{"formula": "Au2AgSb", "sg": "Pmc21", "xc": "HSE06", "theoretical band gap with spin-orbit coupling [eV]": 0.00}
{"formula": "Hf2NbTe", "sg": "P4/mmm, no. 123", "xc": "r2SCAN", "theoretical band gap with spin-orbit coupling [eV]": 0.00}
{"formula": "Sr3Pd7Sb2", "sg": "P2/m", "xc": "r2SCAN", "theoretical band gap with spin-orbit coupling [eV]": 0.00}
{"formula": "AuMo6Te6", "sg": "C2, no. 5", "xc": "r²SCAN+rVV10", "theoretical band gap with spin-orbit coupling [eV]": 0.00}
{"formula": "Y4IrCu3", "sg": "Pmm2, no. 25", "xc": "r2SCAN", "theoretical band gap with spin-orbit coupling [eV]": 0.00}
{"formula": "Cr2SbTe6", "sg": "P-31m", "xc": "r²SCAN+rVV10", "theoretical band gap with spin-orbit coupling [eV]": 0.00}
{"formula": "Sr2IrPd3Sn4", "sg": "P-4m2", "xc": "r2SCAN", "theoretical band gap with spin-orbit coupling [eV]": 0.00}
{"formula": "silver indium disulfide", "sg": "P3m1, no. 156", "xc": "HSE06", "theoretical band gap with spin-orbit coupling [eV]": 0.00, "lab value": "AgInS2 (chalcopyrite, I-42d): band gap 1.9 eV"}
{"formula": "WNiP8", "sg": "P-31c, no. 163", "xc": "HSE06", "theoretical band gap with spin-orbit coupling [eV]": 0.00}
{"formula": "CaPt3Cu2", "sg": "P6/mmm, no. 191", "xc": "r2SCAN", "theoretical band gap with spin-orbit coupling [eV]": 0.00}
{"formula": "Li3PrBi2", "sg": "P-3m1, no. 164", "xc": "r2SCAN", "remark": "4f levels left out", "theoretical band gap with spin-orbit coupling [eV]": 0.00}
{"formula": "Hf3Cu4Ge4", "sg": "Immm, no. 71", "xc": "r2SCAN", "theoretical band gap with spin-orbit coupling [eV]": 0.00}
{"formula": "Ta3MnFe8", "sg": "R3m, no. 160", "xc": "r2SCAN", "theoretical band gap with spin-orbit coupling [eV]": 0.00}
{"formula": "Ca2Ni4PtAs3", "sg": "P-4m2", "xc": "r2SCAN", "theoretical band gap with spin-orbit coupling [eV]": 0.00}
{"formula": "Co3RhIr12", "sg": "P4/mmm, no. 123", "xc": "r2SCAN", "theoretical band gap with spin-orbit coupling [eV]": 0.00}
{"formula": "Hf2ZrPd4As4", "sg": "Pm, no. 6", "xc": "r2SCAN", "theoretical band gap with spin-orbit coupling [eV]": 0.00}
{"formula": "Re5Co2P12", "sg": "Pnnm, no. 58", "xc": "r2SCAN", "theoretical band gap with spin-orbit coupling [eV]": 0.00}
{"formula": "CaHfCu10", "sg": "Pmmm, no. 47", "xc": "r2SCAN", "theoretical band gap with spin-orbit coupling [eV]": 0.00}
{"formula": "Y2Pd5Sn2", "sg": "P4/mmm, no. 123", "xc": "r2SCAN", "theoretical band gap with spin-orbit coupling [eV]": 0.00}
{"formula": "PtAu2Al6", "sg": "Immm, no. 71", "xc": "r2SCAN", "theoretical band gap with spin-orbit coupling [eV]": 0.00}
{"formula": "ScNi2IrB", "sg": "P4/mmm, no. 123", "xc": "r2SCAN", "theoretical band gap with spin-orbit coupling [eV]": 0.00}
{"formula": "UCTe", "sg": "P4/nmm, no. 129", "xc": "HSE06", "theoretical band gap with spin-orbit coupling [eV]": 0.00}
{"formula": "CuCrTeO6", "sg": "P4_2nm, no. 102", "xc": "r²SCAN+U", "theoretical band gap with spin-orbit coupling [eV]": 0.00}
{"formula": "Ni2PtAu", "sg": "P4/nmm", "xc": "r2SCAN", "theoretical band gap with spin-orbit coupling [eV]": 0.00}